Calculated properties

According to HSE06 with spin-orbit coupling where it matters, at 300 K, MgZnBe2Te4 (I-4) has a valence-band DOS effective mass md* from HSE06 of 0.74 m0.